Calculated properties

r2SCAN+rVV10 gives a neutral S atom on Si's site in hydrogen-passivated silicon (111) surface (cell cross-section 1.15 nm² parallel to the surface) (remark: the dopant has lost some of that site's bonds) an avg. S-host bond length (top atomic layer) of 2.30 Å and a d̄_S-host, fourth atomic layer of 2.33 Å.